DFT results

Calculations on hafnium oxide (111) (Fm-3m) on cadmium bromide (0001) (P6₃mc) [4H polytype] with r2SCAN+rVV10 with HSE06 band edges yield a valence offset (film less substrate) of -0.0833 eV and a conduction offset (film less substrate) of 1.46 eV. With r2SCAN+rVV10 with HSE06 band edges, we obtain for boron phosphide (100) (F-43m) on gadolinium indate (10-10) (P6₃cm) (remark: 4f levels left out) a valence offset (film less substrate) of 3.14 eV and a conduction offset (film less substrate) of 1.55 eV. With r2SCAN+rVV10 with HSE06 band edges, we obtain for barium hexafluorotitanate (01-12) (R-3m) on SrZrN₂(10-14) (R-3m) a valence offset (film less substrate) of -6.02 eV and a conduction offset (film less substrate) of -0.525 eV. With r2SCAN+rVV10 with HSE06 band edges, we obtain for bismuth oxybromide (001) (P4/nmm) on silicon(110) (Fd-3m), lattice match 3 a valence offset (film less substrate) of -2.38 eV and a conduction offset (film less substrate) of -0.699 eV. Calculations on I4/mmm Bi2O2Se(112) on I4/mcm TlInSe2(110) with r2SCAN+rVV10 with HSE06 band edges yield a valence offset (film less substrate) of -0.896 eV and a conduction offset (film less substrate) of -0.896 eV. With r2SCAN+rVV10 with HSE06 band edges, we obtain for boron arsenide (110) (F-43m) on silicon(110) (Fd-3m), lattice match 2 a valence offset (film less substrate) of 0.636 eV and a conduction offset (film less substrate) of 1.27 eV. With r2SCAN+rVV10 with HSE06 band edges, we obtain for AlInP₂(100) (P-4m2) [zincblende (110)] on Ba₄As₂O(001) (I4/mmm) a valence offset (film less substrate) of -0.481 eV and a conduction offset (film less substrate) of 0.574 eV. With r2SCAN+rVV10 with HSE06 band edges, we obtain for P4/nmm PbBrF(001) on R3m InSe(0001) a valence offset (film less substrate) of -1.95 eV and a conduction offset (film less substrate) of 0.192 eV. Calculations on nickel oxide (100) (Fm-3m) on zinc gallate (100) (Fd-3m) with r2SCAN+rVV10 with HSE06 band edges yield a valence offset (film less substrate) of 2.86 eV and a conduction offset (film less substrate) of 3.07 eV. With r2SCAN+rVV10 with HSE06 band edges, we obtain for copper niobium selenide (110) (P-43m) on tungsten diselenide (0001) (P6₃/mmc) a valence offset (film less substrate) of 0.348 eV and a conduction offset (film less substrate) of 1.08 eV. With r2SCAN+rVV10 with HSE06 band edges, we obtain for lanthanum gallate (100) (Pnma) on silver chloride (110) (Fm-3m) a valence offset (film less substrate) of -0.523 eV and a conduction offset (film less substrate) of 2.62 eV. Calculations on lithium orthotantalate (001) (C2/c) on strontium zirconate (010) (Pnma) with r2SCAN+rVV10 with HSE06 band edges yield a valence offset (film less substrate) of -0.497 eV and a conduction offset (film less substrate) of 0.357 eV. Calculations on Ag₂BaGeS₄(110) (I-42m) on NaRhO₂(10-14) (R-3m) with r2SCAN+rVV10 with HSE06 band edges yield a valence offset (film less substrate) of 0.314 eV and a conduction offset (film less substrate) of -1.31 eV. With r2SCAN+rVV10 with HSE06 band edges, we obtain for P-1 HfZrO4(001) [baddeleyite (001)] on I4/mmm Ba4Sb2O(001) a valence offset (film less substrate) of -3.63 eV and a conduction offset (film less substrate) of 0.777 eV. With r2SCAN+rVV10 with HSE06 band edges, we obtain for silver aluminum selenide (101) (I-42d) on AlInAs₂(100) (P-4m2) [zincblende (110)] a valence offset (film less substrate) of -0.659 eV and a conduction offset (film less substrate) of 0.256 eV. With r2SCAN+rVV10 with HSE06 band edges, we obtain for F-43m GaSb(100) on I-43d Th3P4(100), fit 2 a valence offset (film less substrate) of 0.320 eV and a conduction offset (film less substrate) of 0.388 eV. With r2SCAN+rVV10 with HSE06 band edges, we obtain for CuPN₂(100) (I-42d) on cadmium selenide (0001)A (P6₃mc) a valence offset (film less substrate) of -0.0143 eV and a conduction offset (film less substrate) of 1.82 eV. With r2SCAN+rVV10 with HSE06 band edges, we obtain for tin selenide (100) (Pnma) on indium monoselenide (0001) (P6₃/mmc) a valence offset (film less substrate) of 0.948 eV and a conduction offset (film less substrate) of 0.809 eV. With r2SCAN+rVV10 with HSE06 band edges, we obtain for sodium yttrium sulfide (10-14) (R-3m) on strontium bismuth tantalate (100) (Cmc2₁) a valence offset (film less substrate) of 1.29 eV and a conduction offset (film less substrate) of 0.740 eV. With r2SCAN+rVV10 with HSE06 band edges, we obtain for potassium niobate (010) (Amm2) on copper indium diselenide (110) (I-42d) a valence offset (film less substrate) of -2.94 eV and a conduction offset (film less substrate) of -0.394 eV. With r2SCAN+rVV10 with HSE06 band edges, we obtain for R-3c Al2O3(0001) on Fm-3m GeTe(111) a valence offset (film less substrate) of -3.64 eV and a conduction offset (film less substrate) of 4.27 eV. Calculations on P21/c As2Se3(010) on Pa-3 ZnSe2(110) with r2SCAN+rVV10 with HSE06 band edges yield a valence offset (film less substrate) of -0.612 eV and a conduction offset (film less substrate) of -0.300 eV. Calculations on strontium titanate (100) (Pm-3m) on CaZn₂P₂(10-11) (P-3m1) with r2SCAN+rVV10 with HSE06 band edges yield a valence offset (film less substrate) of -3.13 eV and a conduction offset (film less substrate) of -1.29 eV. With r2SCAN+rVV10 with HSE06 band edges, we obtain for SrSi₆N₈(010) (Imm2) on molybdenum ditelluride (0001) (P6₃/mmc) a valence offset (film less substrate) of -1.42 eV and a conduction offset (film less substrate) of 1.81 eV.